Calculated properties

| compound | system | method | ground-state Bader charge of Rh [e] | QTAIM charge of Rh in the presence of the core hole, including the hole's charge [e] |
|---|---|---|---|---|
| bare Rh(111) surface | surface Rh atom (bonded to 9 Rh, and to Ti of the adsorbate; level with the adsorbate-free surface's top heavy atom) beside intact adsorbed TiF4, coverage 1.01 × 10¹⁴ cm⁻² | r2SCAN on r2SCAN+rVV10 geometries | -0.31 | -0.39 |